Simulation summary

| Compound | System | Theory | Remark | Lower limit of log10 of the uptake rate on Mo(110) over that on SiO2 (150 °C) | Lower limit of log10 of the uptake rate on Mo(110) over that on SiO2 (250 °C) | Lower limit of log10 of the uptake rate on Mo(110) over that on SiO2 (350 °C) | Upper limit of log10 of the uptake rate on Mo(110) over that on SiO2 (150 °C) | Upper limit of log10 of the uptake rate on Mo(110) over that on SiO2 (250 °C) | Upper limit of log10 of the uptake rate on Mo(110) over that on SiO2 (350 °C) |
|---|---|---|---|---|---|---|---|---|---|
| pair of bare Mo(110) and, as its reference, amorphous SiO₂ with 4.1 OH/nm² | initial uptake of bis(ethylbenzene)molybdenum with no inhibitor, at 10 Pa precursor | transition-state theory on rev-vdW-DF2//r2SCAN+rVV10 (no better than guessing on published processes) | this method missed its lab check on sticking probabilities; first steps on ideal surfaces, not a film's selectivity; one patch of a glass that a learned potential made; the limits are for a further step that takes 1 s or no time; the slab has a lower form; this approach missed its lab check on selectivity; uptake on Mo(110) may be too high; uptake on SiO2 is rough | 6.5 | 6.4 | 6.3 | 8.9 | 10.9 | 12.3 |